Simulation summary

| Crystal | Symmetry | System | Functional | Remark | ΔE_sub [eV] |
|---|---|---|---|---|---|
| orthorhombic Ba₂AuSn₃ | Fmmm, No. 69 | Pd substituting for Au (PdAu), substituted fraction x = 1/4 | DFT-HSE06 | - | -0.4 |
| LaTi3O7 | P21/m | S substituting for O (site 5 of 7), 1 in 28 | DFT-HSE06 | - | 3.8 |
| tetragonal Ti₃Pd₅ | P4/mmm, No. 123 | Ni substituting for Ti (NiTi) (next to 9 Pd and 5 Ti), substituted fraction x = 1/12 | DFT-PBEsol | - | 0.9 |
| tetragonal iron disilicide | - | Re substituting for Si (ReSi), substituted fraction x = 1/16 | revTPSS | doubtful: it includes the strain energy of another functional's geometry | 2.3 |
| LaCO | C2/m | B substituting for C, 1 in 8 | DFT-PBEsol | - | 2.4 |
| tetragonal Ba₂Ca₂PBiO | I4mm, No. 107 | Sr substituting for Ba (SrBa) (6-fold site), substituted fraction x = 1/10 | optB88-vdW | doubtful: it includes the strain energy of another functional's geometry | -0.1 |
| orthorhombic LaCrS₃ | Pnma, No. 62 | Sb substituting for S (SbS) (next to 2 Cr), substituted fraction x = 1/24 | BEEF-vdW | doubtful: it includes the strain energy of another functional's geometry | 2.8 |
| monoclinic SnGeTe₂ | Cm, No. 8 | Sb substituting for Sn (SbSn) (site 3 of 4), substituted fraction x = 1/12 | DFT-HSE06 | doubtful: it includes the strain energy of another functional's geometry | 1.2 |
| cubic copper palladium nitride | Pm3̄m, No. 221 | C substituting for N (CN), substituted fraction x = 1/8 | DFT-PBEsol | - | 0.6 |
| Mg5In | C2 | Au substituting for Mg (site 5 of 5), 1 in 50 | SevenNet-l3i5 (machine-learned potential) | - | -1.0 |
| hexagonal SrCaNi₄Sn₂ | P6̄m2, No. 187 | Sb substituting for Sn (SbSn), substituted fraction x = 1/8 | BEEF-vdW | doubtful: it includes the strain energy of another functional's geometry | -0.4 |
| trigonal Ba₃SSe₂ | P3̄m1, No. 164 | N substituting for S (NS), substituted fraction x = 1/4 | DFT-HSE06 | doubtful: it includes the strain energy of another functional's geometry | 5.2 |
| orthorhombic InSn₂Br₅ | Fmmm, No. 69 | Zn substituting for In (ZnIn), substituted fraction x = 1/4 | SOGGA | doubtful: it includes the strain energy of another functional's geometry | 1.9 |
| rhombohedral Ga₂AlAs₃ | R3, No. 146 | In substituting for Al (InAl) (site 2 of 2), substituted fraction x = 1/4 | DFT-HSE06 | doubtful: it includes the strain energy of another functional's geometry | 0.6 |
| auricupride (AuCu₃) | - | Zn substituting for Cu (ZnCu), substituted fraction x = 1/24 | PET-OMat-S (machine-learned potential) | - | -0.3 |
| hexagonal Hf₂Co₁₂Si₇ | P6̄, No. 174 | Fe substituting for Co (FeCo) (4-fold site), substituted fraction x = 1/24 | SevenNet-l3i5 (machine-learned potential) | - | 0.2 |
| monoclinic La₃Ir₇Pt₂ | C2/m, No. 12 | Ce substituting for La (CeLa) (16-fold site), substituted fraction x = 1/9 | DFT-HSE06 | doubtful: it includes the strain energy of another functional's geometry | -0.6 |
| Ti3Pt | Pm-3n | Bi substituting for Ti, 1 in 24 | AM05 | doubtful: it includes the strain energy of another functional's geometry | 1.1 |
| Rb2KTlBr4 | P2/m | Te substituting for Br (next to 2 K, 3 Rb and 1 Tl), 1 in 16 | optB88-vdW | doubtful: it includes the strain energy of another functional's geometry | 3.3 |
| triclinic Ta₂W₂S₇Te | P1, No. 1 | vanadium substituting for Ta (4-fold site), substituted fraction x = 1/4 | DFT (LDA) | doubtful: it includes the strain energy of another functional's geometry | 0.4 |
| hexagonal TaNbC₂ | P6̄m2, No. 187 | Si substituting for C (SiC) (next to 3 Nb and 2 Ta), substituted fraction x = 1/16 | DFT-PBEsol | doubtful | 3.1 |
| monoclinic AlBiS₂ | C2/m, No. 12 | Sn substituting for Al (SnAl), substituted fraction x = 1/8 | OFR2 | doubtful: it includes the strain energy of another functional's geometry | 2.2 |
| cubic LaYAgZn | F4̄3m, No. 216 | Li substituting for Ag (LiAg), substituted fraction x = 1/8 | DFT-PBEsol | - | 0.6 |
| C54 titanium disilicide | - | Cd substituting for Ti (CdTi), substituted fraction x = 1/12 | DFT-r2SCAN | - | 4.3 |
| W₂SeTe₃ | - | Sb substituting for Te (SbTe) (site 1 of 3) in a sheet, substituted fraction x = 1/18 | optPBE-vdW | doubtful: it includes the strain energy of another functional's geometry | 1.3 |
| hexagonal BaIr₂In₉ | P6/mmm, No. 191 | Ru substituting for Ir (RuIr), substituted fraction x = 1/4 | PET-OMat-S (machine-learned potential) | - | 0.3 |
| tetragonal TiTaAl₄ | I4̄m2, No. 119 | Cd substituting for Al (CdAl) (next to 8 Al and 4 Ti), substituted fraction x = 1/16 | DFT-r2SCAN | - | 0.9 |
| rhombohedral Hf₄Ti₄C₅ | R3m, No. 160 | Cl substituting for C (ClC) (site 3 of 3), substituted fraction x = 1/10 | r²SCAN+SOC | - | 0.5 |
| Pd4Zn2SnGe | P4/mmm | Ni substituting for Zn (8-fold site), 1 in 8 | PET-OMat-S (machine-learned potential) | - | 0.7 |
| trigonal platinum ditelluride | P3̄m1, No. 164 | Al substituting for Pt (AlPt), substituted fraction x = 1/9 | PET-MAD-S 1.6 (machine-learned potential) | - | 0.3 |
| cubic Rh₂NiAl | Fm3̄m, No. 225 | Pt substituting for Ni (PtNi), substituted fraction x = 1/8 | DFT-PBEsol | - | 0.5 |
| γ-dimagnesium silicate | - | Sc substituting for Mg (ScMg), substituted fraction x = 1/8 | DFT-HSE06 | doubtful: it includes the strain energy of another functional's geometry | 0.5 |